DFT results

| Crystal | Symmetry | Functional | v_t (polycrystal) [km s⁻¹] | Θ_D (elastic) [K] |
|---|---|---|---|---|
| Ti6Se5O | P-62m | DFT-PBEsol | 3.725 | 494.3 |